Formula & Space group & Functional & Remark & Formation energy [eV per atom] \\
\hline
tetragonal ErCr$_2$Ga$_2$ & I4/mmm, no. 139 & r²SCAN & doubtful: it includes the strain energy of another functional's geometry & -0.24 \\
tetragonal NiPt$_5$ & P4/mmm, no. 123 & BEEF-vdW & doubtful & -0.03 \\
hexagonal NbMoCo$_6$ & P$\bar{6}$m2, no. 187 & DFT-LDA & doubtful: it includes the strain energy of another functional's geometry & -0.18 \\
tetragonal Cs$_2$SnF$_4$I$_2$ & I4/mmm, no. 139 & WC & doubtful: it includes the strain energy of another functional's geometry & -2.16 \\
monoclinic SnCu$_2$SbBi$_2$ & Cm, no. 8 & PET-MAD-S 1.6 (machine-learned potential) & - & 0.14 \\
MgCdGe2O4 & Pmm2 & r2SCAN+D3(BJ) & - & -1.46 \\
orthorhombic Ta$_4$Mo$_3$Ir & Pmmm, no. 47 & DFT-LDA & doubtful: it includes the strain energy of another functional's geometry & -0.31 \\
Ag2AlBO4 & I-4 & GGA-PBEsol & - & -1.68 \\
tetragonal V$_6$CoSi$_7$ & P4/mmm, no. 123 & GGA-PBEsol & - & -0.37 \\
Mn5Ga & Cmmm & DFT-LDA & doubtful: it includes the strain energy of another functional's geometry & -0.04 \\
tetragonal Mn$_2$STe & I$\bar{4}$2d, no. 122 & DFT-LDA & not the ground state; doubtful: it includes the strain energy of another functional's geometry & 0.21 \\
monoclinic Mn$_3$FeSn$_2$F$_{12}$ & C2, no. 5 & HSE & - & -2.60 \\
rhombohedral Fe$_2$Co$_5$ & R$\bar{3}$m, no. 166 & GGA-PBEsol & - & 0.06 \\
chalcopyrite AuInSe$_2$ & - & DFT-LDA & - & -0.17 \\
Co2N & Pnnm & RPA@r2SCAN & - & 0.23 \\
Ag2InAsSe4 & I-4 & GGA-PBEsol & - & -0.13 \\